Calculated properties

With ωB97M-V/SMD//B3LYP-D4, we obtain for the second intermediate in the aqueous cleavage of the Ge-O bond of Ge(OH)3-OSiH3 (a cluster model of SiGe's oxide) by HF (no further explicit waters, etchant at 1 mol/L, associative path; at this point: adduct) a Ge-O Wiberg bond order (bond to the leaving group) of 0.25, a charge of the central Ge in Knizia's intrinsic atomic orbital scheme of 1.80 e, an IAO-derived partial atomic charge on the O being displaced of -0.83 e and a Wiberg bond order of the new Ge–F bond of 0.56.
With ωB97M-V/SMD//B3LYP-D4, we obtain for the transition state in the aqueous cleavage of the Ge-O bond of Ge(SiH3)3-OH (a cluster model of SiGe) by HF (3 further explicit waters, etchant at 1 mol/L, direct path with no adduct; at this point: Ge-F forms, Ge-O breaks and 4 H transfers) a Ge-O Wiberg bond order (bond to the leaving group) of 0.65, a charge of the central Ge in Knizia's intrinsic atomic orbital scheme of 0.32 e, an IAO-derived partial atomic charge on the O being displaced of -0.82 e and a Wiberg bond index of the forming Ge–F bond of 0.04.